r2SCAN-D4//ωB97X-D3(BJ) predicts that gaseous RuFCl2 (name: dichlorofluororuthenium) (remark: not checked against measurements; a ground state's spin is unsure) has an adiabatic ionisation energy of 9.58 eV. ωB97M-V//ωB97X-D3(BJ) predicts that gaseous BHMe (name: hydrido(methyl)boron) has an adiabatic ionisation energy of 6.84 eV. PBE0-D3(BJ)//ωB97X-D3(BJ) predicts that gaseous GeH3(SiH3) (name: (silyl)germane) (remark: not checked against measurements) has an adiabatic ionisation energy of 9.33 eV. ωB97M-V//ωB97X-D3(BJ) predicts that gaseous Ge(allyl)Cl2 (name: (allyl)dichlorogermanium) (remark: not checked against measurements) has an adiabatic ionisation energy of 7.51 eV. CCSD(T)//ωB97X-D3(BJ) predicts that gaseous AlF2 (name: aluminium difluoride) has an adiabatic ionisation energy of 8.63 eV. r2SCAN-D4//ωB97X-D3(BJ) predicts that gaseous Mn(CO)4 (name: tetracarbonylmanganese) (remark: a ground state's spin is unsure) has an adiabatic ionisation energy of 7.91 eV. B2GP-PLYP-D3(BJ)//ωB97X-D3(BJ) gives gaseous VS2 (name: vanadium disulfide) (remark: not checked against measurements; spin-contaminated) an adiabatic ionisation energy to the rearranged cation of 7.92 eV, a VEA of 2.27 eV and an AEA of 2.51 eV. r2SCAN-D4//ωB97X-D3(BJ) predicts that gaseous benzotriazole has an adiabatic ionisation energy of 8.69 eV. r2SCAN-D4//ωB97X-D3(BJ) predicts that gaseous HCO (name: formyl radical) has an adiabatic ionisation energy of 8.44 eV. r2SCAN-D4//ωB97X-D3(BJ) gives gaseous phenol an adiabatic ionisation energy of 8.22 eV. B2GP-PLYP-D3(BJ)//ωB97X-D3(BJ) predicts that gaseous MoCl5(NHMe) (name: pentachloro(methylamido)molybdenum) (remark: not checked against measurements; the ion is at best metastable) has an adiabatic ionisation energy of 8.99 eV. ωB97M-V//ωB97X-D3(BJ) gives gaseous Hf(OMe)3(AsH3) (name: (arsine)trimethoxohafnium) (remark: not checked against measurements) an adiabatic ionisation energy of 4.50 eV. r2SCAN-D4//ωB97X-D3(BJ) predicts that gaseous ZrClBr3 (name: tribromochlorozirconium) (remark: not checked against measurements) has an adiabatic ionisation energy of 10.26 eV, a VEA of 1.13 eV, an AEA of 1.65 eV and a vertical photodetachment energy of the anion of 2.05 eV. PBE0-D3(BJ)//ωB97X-D3(BJ) gives gaseous WSCl4 (name: tetrachlorosulfidotungsten) (remark: not checked against measurements) an adiabatic ionisation energy of 9.80 eV, a VEA of 3.18 eV, an AEA of 3.36 eV and a vertical photodetachment energy of the anion of 3.55 eV. ωB97M-V//ωB97X-D3(BJ) predicts that gaseous AlH2(NEt2) (name: (diethylamido)dihydridoaluminium) (remark: not checked against measurements) has an adiabatic ionisation energy of 7.91 eV. ωB97M-V//ωB97X-D3(BJ) gives gaseous ClO2 (name: chlorine dioxide) (remark: not checked against measurements) an adiabatic ionisation energy of 10.54 eV, a VEA of 1.70 eV and a vertical photodetachment energy of the anion of 2.44 eV. ωB97M-V//ωB97X-D3(BJ) predicts that gaseous Sn(Me-amd) (name: (N,N'-dimethylacetamidinato)tin) (remark: not checked against measurements) has an adiabatic ionisation energy of 5.61 eV. PBE0-D3(BJ)//ωB97X-D3(BJ) gives gaseous Ti(CH2SiMe3)Cl3 (name: trichloro(trimethylsilylmethyl)titanium) (remark: not checked against measurements; the ion is at best metastable) an adiabatic ionisation energy of 8.96 eV. ωB97M-V//ωB97X-D3(BJ) gives gaseous AsCl2(NEtMe) (name: dichloro(ethylmethylamino)arsine) (remark: not checked against measurements; the ion is at best metastable) an adiabatic ionisation energy of 8.32 eV. ωB97M-V//ωB97X-D3(BJ) gives gaseous GaMe3 (name: trimethylgallium (TMGa)) (remark: not checked against measurements) an adiabatic ionisation energy of 8.58 eV. ωB97M-V//ωB97X-D3(BJ) predicts that gaseous C6H4F (SMILES Fc1[c]cccc1) (remark: not checked against measurements) has an adiabatic ionisation energy of 8.86 eV. B2GP-PLYP-D3(BJ)//ωB97X-D3(BJ) predicts that gaseous CoCp (name: (cyclopentadienyl)cobalt) (remark: this method's mean absolute error is over its lab check's limit) has an adiabatic ionisation energy of 7.06 eV. r2SCAN-D4//ωB97X-D3(BJ) predicts that gaseous CoCl3 (name: cobalt trichloride) (remark: not checked against measurements; an electronic state is unsure) has an adiabatic ionisation energy to the rearranged cation of 11.45 eV. r2SCAN-D4//ωB97X-D3(BJ) predicts that gaseous AlMe2Br (name: bromodimethylaluminium) has an adiabatic ionisation energy of 9.16 eV. ωB97M-V//ωB97X-D3(BJ) predicts that gaseous ZnEt(AsH3) (name: (arsine)(ethyl)zinc) (remark: not checked against measurements) has an adiabatic ionisation energy of 5.40 eV. ωB97M-V//ωB97X-D3(BJ) predicts that gaseous BH2(tBu) (name: (tert-butyl)borane) (remark: not checked against measurements) has an adiabatic ionisation energy to the rearranged cation of 9.11 eV. ωB97M-V//ωB97X-D3(BJ) predicts that gaseous SnHPh (name: hydrido(phenyl)tin) (remark: not checked against measurements) has an adiabatic ionisation energy of 7.85 eV. ωB97M-V//ωB97X-D3(BJ) predicts that gaseous TaI5 (name: tantalum pentaiodide) (remark: not checked against measurements) has an adiabatic ionisation energy to the rearranged cation of 8.25 eV and an AEA of 3.35 eV. B2GP-PLYP-D3(BJ)//ωB97X-D3(BJ) gives gaseous GaMe2I (name: iododimethylgallium) (remark: not checked against measurements) an adiabatic ionisation energy of 8.71 eV and an AEA of 0.60 eV. PBE0-D3(BJ)//ωB97X-D3(BJ) gives gaseous CrO3 (name: chromium trioxide) (remark: the double hybrid and the other functionals disagree) an adiabatic ionisation energy of 11.32 eV. B2GP-PLYP-D3(BJ)//ωB97X-D3(BJ) predicts that gaseous WO2H2 (name: dihydridodioxotungsten) (remark: not checked against measurements) has an adiabatic ionisation energy of 11.95 eV, a VEA of 1.41 eV, an AEA of 1.81 eV and a vertical photodetachment energy of the anion of 2.35 eV. ωB97M-V//ωB97X-D3(BJ) predicts that gaseous TaCl4(py) (name: tetrachloro(pyridine)tantalum) (remark: not checked against measurements) has an adiabatic ionisation energy of 6.56 eV.